Simulation summary

Formula  Case  Functional  Result
otherwise Cl-covered Si(001)-2×1  reaction Si2H6(g) → Si2H5* + H* (dissociative adsorption) at the two atoms of one dimer (bare Si and bare Si), 2.36 nm² cell  r2SCAN+rVV10  ΔE_ZPE of the intrinsic activation barrier (adsorbed state → TS) -0.02 eV; zero-point correction to E_TS, with the separated reactants as the zero of energy 0.02 eV; change in zero-point energy on adsorption, before reaction 0.04 eV; zero-point energy correction to the reaction energy from the separated reactants to the product 0.07 eV
crystalline SiO2 in the α-cristobalite form, (101) face, with 4.9 F atoms/nm²  etch step (*O)SiF3 + CH3F(g) → *OCH3 + SiF4(g) (CH3F breaking the last Si-O back bond; once the site has reacted with 2 HF), cell area 1.63 nm²  r2SCAN+rVV10  change in zero-point energy from the adsorbed state to the transition state -0.07 eV; ZPE(TS) − ZPE(separated reactants) -0.02 eV; ZPVE correction to the adsorption energy before reaction 0.05 eV; ΔZPE of reaction (separated reactants → separated products) 0.03 eV